With r2SCAN+rVV10, we obtain for MgF2(101) deposited on LiRhO2(0001) a W_sep of 0.418 J m⁻², a shortest interfacial contact distance of 1.84 Å and a dipole-induced potential shift at the interface of 0.539 eV.
Calculations on LiBr(110) deposited on CuAlSe2(110) with r2SCAN+rVV10 yield a W_sep of 0.675 J m⁻², a shortest interfacial contact distance of 2.44 Å and a dipole-induced potential shift at the interface of -1.04 eV.
Calculations on Ti2GaN(0001) deposited on cubic ZnS(110) with r2SCAN+rVV10 (remark: this method failed a lab check: work of separation) yield a W_sep of 2.89 J m⁻².
Calculations on Mg2Si(111) deposited on Li2S(111) with r2SCAN+rVV10 yield a W_sep of 0.463 J m⁻², a shortest interfacial contact distance of 2.72 Å and a dipole-induced potential shift at the interface of 1.16 eV.
With r2SCAN+rVV10, we obtain for Fm-3m CaO(100) on P4/nmm BaZrN2(001) a W_sep of 0.523 J m⁻², a shortest interfacial contact distance of 2.66 Å and a dipole-induced potential shift at the interface of 0.307 eV.
Calculations on hexagonal BN(0001) deposited on rhombohedral Ga2O3(0001) with r2SCAN+rVV10 yield a W_sep of 0.552 J m⁻², a shortest interfacial contact distance of 2.53 Å and a dipole-induced potential shift at the interface of -1.44 eV.
With r2SCAN+rVV10, we obtain for Fm-3m TiN(100) on Pmc21 AlGaN2(010) [wurtzite (10-10)], fit 2 (remark: this method failed a lab check: work of separation) a W_sep of 1.50 J m⁻².
Calculations on LaScO3(001) covered by V(110) with r2SCAN+rVV10 (remark: this method failed a lab check: a work of adhesion's change between two substrates) yield a W_sep of 2.52 J m⁻², a min(W_sep, 2γ_metal) of 2.52 J m⁻² and an equilibrium contact angle of 98.0 °.
With r2SCAN+rVV10, we obtain for WB(001) deposited on V2B3(010) a W_sep of 5.82 J m⁻², a shortest interfacial contact distance of 2.07 Å and a Φ(WB) − Φ(V2B3) of 0.570 eV.
With r2SCAN+rVV10, we obtain for Gd2O3(110) deposited on Ga2AsP(112) [zincblende (110)] a W_sep of 1.54 J m⁻², a shortest interfacial contact distance of 1.89 Å and a dipole-induced potential shift at the interface of -2.74 eV.
Calculations on La2O2Se(0001) deposited on SnSe(100) (Pnma) with r2SCAN+rVV10 yield a W_sep of 0.481 J m⁻², a shortest interfacial contact distance of 2.26 Å and a dipole-induced potential shift at the interface of -0.754 eV.
Calculations on Ru5Si3(100) deposited on AlF3(0001) with r2SCAN+rVV10 (remark: this method failed a lab check: work of separation) yield a W_sep of 0.801 J m⁻².